Simulation summary

Crystal & Symmetry & Functional & Result \\
\hline
TlInPaCl6 & No. 163 & r2SCAN+rVV10 & valence band edge splitting ΔEv between spin channels 1.74 eV; absolute difference between majority- and minority-spin CBM energies 0.34 eV \\
Ti2C & No. 164 & r²SCAN & ΔEf -0.70 eV per atom \\
C4H12CuN10O8 & P21/c & r2SCAN+rVV10 & E_hull 464 meV atom⁻¹; cohesive energy of the solid 4.08 eV per atom; volumetric mass density 2.09 g/cm^3 \\
TbPd2Ga & No. 62 & r²SCAN & Ga quadrupolar coupling constant CQ (absolute value) 20.6 MHz; highest pure quadrupole resonance frequency of gallium 10.3 MHz \\